{"formula": "Si6TiV2", "sg": "C222", "xc": "r2SCAN", "net spin moment [μB/atom]": 0.00}
{"formula": "Ba2OTe", "sg": "P4/nmm", "xc": "r2SCAN+rVV10", "net spin moment [μB/atom]": 0.00}
{"formula": "CrMnO6Te", "sg": "Pc", "xc": "r2SCAN+U", "net spin moment [μB/atom]": 0.11}
{"formula": "BaCrF6", "sg": "R-3m", "xc": "r2SCAN+rVV10", "net spin moment [μB/atom]": 0.25}